Calculated properties

zinc-blende BP in F-43m, Al on B's site, in the growth that favours it most
functional: r2SCAN with HSE06 band edges
formation energy with Fermi level at valence band top (charge 0): 2.59 eV

orthorhombic Hg$_{2}$BeTe$_{3}$ in Cmc2$_{1}$, Te-on-Hg antisite (TeHg)
functional: HSE06
transition level above valence band (+2/+1): 0.08 eV
transition level below conduction band (+2/+1): 1.14 eV
transition level above valence band (+1/0): 0.15 eV
transition level below conduction band (+1/0): 1.07 eV
transition level above valence band (0/-2): 1.02 eV
transition level below conduction band (0/-2): 0.20 eV

tetragonal Ag$_{2}$InAlTe$_{4}$ in I$\bar{4}$, Ag monovacancy (VAg), 2c (0, 0.5, 0.25)
functional: r2SCAN+rVV10 with HSE06 band edges
transition level above valence band (0/-1): 0.05 eV
transition level below conduction band (0/-1): 1.48 eV

HfO$_{2}$, interstitial B ($\mathrm{B_{i}}$) diffusion, polar orthorhombic, 1- charge state
functional: CCSD(T) embedded in RPA+
remark: this method missed its lab check
migration barrier (along [1 0 0]): 1.19 eV

orthorhombic Sr$_{3}$P$_{4}$ in Fdd2, (130) surface, outermost layer P, subsurface 3 P
functional: r2SCAN+rVV10
outer atoms move out from slab middle (P): -0.67 Å

rhombohedral LaAlO$_{3}$ in R$\bar{3}$c, pair made of Si on the Al site and N on the O site (SiAl–NO)
functional: PBE0
binding energy (positive if they attract) (N_O(+3) + Si_Al(+1) → N_O–Si_Al(+4)): 0.07 eV
binding energy (positive if they attract) (N_O(0) + Si_Al(+1) → N_O–Si_Al(+1)): 0.26 eV
binding energy (positive if they attract) (N_O(-1) + Si_Al(+1) → N_O–Si_Al(0)): 0.49 eV

CuAlSnSe4 in I-4, Mg on Cu's site, in the growth that favours it most
functional: r2SCAN+rVV10 with HSE06 band edges
formation energy with Fermi level at valence band top (charge +1): -0.34 eV
formation energy with Fermi level at valence band top (charge -1): 2.43 eV

Sc5Si3 in P63/mcm, dilute Mn solute
functional: r2SCAN
remark: it replaces Si; with a chemical potential of -2.16 eV for the replaced atom
heat of solution from its element: 0.46 eV

CuGa$_{0.875}$Al$_{0.125}$Se$_{2}$ in I$\bar{4}$2d, randomly substituted solid solution
functional: HSE06
calculated band gap: 1.44 eV

skutterudite Co$_{2}$Ge$_{3}$Te$_{3}$, N on the Te site (NTe), crystallographic site 18f, atomic coordinates (0.05, 0.6, 0.6)
functional: r2SCAN with HSE06 band edges
remark: further charges may be stable
zero phonon line (hole capture at charge -1): 0.64 eV
relaxation energy (hole capture at charge -1): 0.60 eV
mean phonon energy (hole capture at charge -1): 11 meV
lower bound on the Huang Rhys factor (hole capture at charge -1): 55.0
classical barrier to nonradiative capture (hole capture at charge -1): 0.00 eV

Cu3TaTe4 in P-43m, Ta on Cu's site
functional: DD-RSH-CAM
transition level above valence band (+1/0): 0.74 eV
transition level below conduction band (+1/0): 1.12 eV
transition level above valence band (0/-1): 1.57 eV
transition level below conduction band (0/-1): 0.29 eV

orthorhombic Sr$_{2}$Sn in Pnma, (101) surface, outermost layer Sr, subsurface Sn
functional: r2SCAN
work function: 2.91 eV

BeCN2 in I-4m2, Sc on Be's site
functional: r2SCAN with HSE06 band edges
transition level above valence band (+1/0): 3.04 eV
transition level below conduction band (+1/0): 1.96 eV
transition level above valence band (0/-1): 3.44 eV
transition level below conduction band (0/-1): 1.57 eV
transition level above valence band (-1/-3): 3.85 eV
transition level below conduction band (-1/-3): 1.15 eV

tetragonal Nb$_{2}$Al in P4$_{2}$/mnm, (110) surface, outermost layer half a layer of Al, subsurface Nb
functional: r2SCAN
work function: 4.22 eV

rhombohedral Zr$_{3}$Ru$_{4}$In in R$\bar{3}$m, (10$\bar{1}$1) surface, outermost layer In, subsurface Ru
functional: r2SCAN
work function: 4.06 eV

monoclinic Li$_{2}$HPO$_{3}$·H$_{2}$O in P2$_{1}$/c, F on the O site (FO), defect on 4e at 0.26, 0.14, 0.25, at the chemical potentials of the phases the host would decompose to
functional: r2SCAN+rVV10 with HSE06 band edges
formation energy with Fermi level at valence band top (charge +1): -2.70 eV
formation energy with Fermi level at valence band top (charge -1): 4.93 eV